| Compound | Symmetry | System | Theory | Work function [eV] |
|---|---|---|---|---|
| Sc2Ti3Si4 | P21/c | (30-2) surface | DFT (r2SCAN) | 3.87 |
| TiGa$_{2}$ | I4$_{1}$/amd | (116) slab | DFT (r2SCAN) | 4.43 |
| CrNiP | Pnma | (210) slab | DFT (r2SCAN) | 4.69 |
| Fe$_{2}$Be | I4/mcm | (100) slab | DFT (r2SCAN) | 4.33 |
| FeGa | R-3m | (10-10) slab | DFT (r2SCAN) | 4.51 |
| MnFeB | C2/m | (001) slab | DFT (r2SCAN) | 3.87 |
| Ti$_{4}$Sn | Imma | (100) slab | DFT (r2SCAN) | 4.10 |
| HfTiC$_{2}$ | R-3m | (10-14) slab | DFT (r2SCAN) | 4.35 |
| ZrTiC | Pmmn | (010) slab | DFT (r2SCAN) | 3.69 |
| Sr$_{4}$Nb$_{4}$O$_{11}$ | P4/mmm | (001) slab | DFT (r2SCAN) | 2.21 |
| Zr$_{5}$Rh | Cmcm | (011) slab | DFT (r2SCAN) | 3.67 |
| SrAu$_{3}$Ga$_{4}$ | P4/mmm | (113) slab | DFT (r2SCAN) | 3.73 |
| Mg$_{6}$Ni | P-1 | (001) slab, NSP calculation | DFT (r2SCAN) | 3.66 |
| ScNi$_{5}$ | P6/mmm | (11-20) slab | DFT (r2SCAN) | 4.37 |
| Mn$_{2}$Pd$_{3}$CuIn$_{2}$ | R3m | (11-20) slab | DFT (r2SCAN) | 4.42 |
| MgWRu2 | Fm-3m | (221) surface | DFT (r2SCAN) | 4.10 |